[r2SCAN+rVV10] Si(100)(2×1) with two H atoms per dimer (one on each Si), etch step (*Si)2(*SiH)SiCl + H2O(g) → (*Si)2SiCl(OH) + *SiH2 (H2O breaking the Si-Si dimer bond), 1.18 nm² surface cell: out-of-plane dipole change per cell at the transition state (relative to the surface before reaction, positive outwards) = 0.43 e Å, TS Hirshfeld charge (reacting O atom) = -0.15 e, TS Hirshfeld charge (reacting H atom) = 0.10 e, outward dipole moment of the cell with the products adsorbed, relative to the unreacted surface = 0.16 e Å